Calculated properties

Na3Ag2F5 (space group #71) / GGA-PBE / cell parameter a 3.377 angstrom / unit cell dimension b 4.855 angstrom / lattice constant c 17.45 angstrom / ρ_calc 4.406 g/cm^3 / mean nearest-neighbour distance 2.375 angstrom / min. Na–1NN distance 2.307 angstrom
rock-salt CaO (space group #225), at 8 GPa / r2SCAN meta-GGA / cell parameter a 4.714 angstrom / ρ_calc 3.556 g/cm^3 / mean nearest-neighbour distance 2.357 angstrom / min. Ca–1NN distance 2.357 angstrom / maximum first-shell bond length around calcium 2.357 angstrom / volume change -5.822 %; vs measured: CaO (cubic, Fm-3m) at ambient pressure: a = 4.813 Å (powder, phase in biochar gasified at 600 C, XRD Rietveld refinement), density 3.34 g/cm³ (298 K)